First-principles data

Sb(SeO3)F (P21/m), holes by HSE06+SOC => thermopower S with 1e+18 carriers/cm³ at 900 K 795 uV/K, thermopower S with 1e+19 carriers/cm³ at 900 K 596 uV/K, thermopower S with 1e+20 carriers/cm³ at 900 K 399 uV/K, thermopower S with 1e+21 carriers/cm³ at 900 K 206 uV/K
orthorhombic Sr2PN3 (Cmce, #64) by r²SCAN => mean LO phonon frequency ωLO 61 meV
C14 Laves phase SmRu2 by r²SCAN => max. phonon frequency 234 1/cm, average phonon frequency 126 1/cm, Debye temp. (from avg. phonon frequency) 241 K, largest phonon DOS gap 0 1/cm, ZPVE 23.4 meV per atom, gravimetric heat capacity at constant volume (298 K) 0.205 J g⁻¹ K⁻¹
GeIrTe (P21/c) by HSE06+SOC => intrinsic Seebeck coefficient at 600 K with DOS scattering 163 uV/K, intrinsic Seebeck coefficient at 900 K with DOS scattering 282 uV/K
cubic Cs3(NH3)4F3 (I-43d, #220) by r²SCAN => max. phonon frequency 3436 1/cm, average phonon frequency 1059 1/cm, Debye temp. (from avg. phonon frequency) 2032 K, largest phonon DOS gap 1556 1/cm, ZPVE 197.0 meV per atom, gravimetric heat capacity at constant volume (298 K) 0.568 J g⁻¹ K⁻¹
tetragonal NaGdO2 (I41/amd, #141), absolute temperature 300 K by r²SCAN => ω at 50% κph accumulation (100 nm grains) 91 1/cm, ω at 90% κph accumulation (100 nm grains) 303 1/cm
trigonal Sc2GaF9 (P-3m1, #164), holes in the valence band by r²SCAN+SOC => thermopower S with 1e+18 carriers/cm³ at room temperature 816 uV/K, thermopower S with 1e+19 carriers/cm³ at room temperature 618 uV/K, thermopower S with 1e+20 carriers/cm³ at room temperature 419 uV/K, thermopower S with 1e+21 carriers/cm³ at room temperature 221 uV/K
rhombohedral InSbTe2 (R3m, #160) by r²SCAN+rVV10 => mean phonon frequency ⟨ω⟩ for In atoms 58 1/cm, mean phonon frequency ⟨ω⟩ for Sb atoms 84 1/cm, mean phonon frequency ⟨ω⟩ for Te atoms 80 1/cm